Calculated properties

Crystal, Case, Theory, Remark, "ΔE of passivation exchanging atoms with molecular N₂ and O₂ (negative means exothermic), EF = midgap of amorphous In₃GaZn₂O₈ [eV]"
"O vacancy whose neighbors include 2 N in place of 2 O, near the interface of a-HfO₂ on a-In₃GaZn₂O₈", 0.5 Å into the a-In₃GaZn₂O₈ from interface 1, HSE06, one site in one model; a lower structure may be missing; involves a charge at which two N have bonded as N2 or its anion; the defect moves or rebonds away from this site; not checked against measurements, 2.83